{"compound": "Cu₂Ba₃Rb₂Sb₂S₁₀", "space_group": "C2/m, no. 12", "system": "neutral Sb-on-S antisite defect (Sb_S) (next to 1 Cu and 1 S), 38-atom cell", "method": "HSE06", "remark": "doubtful", "calculated largest Eg near the Fermi energy [eV]": 0.813}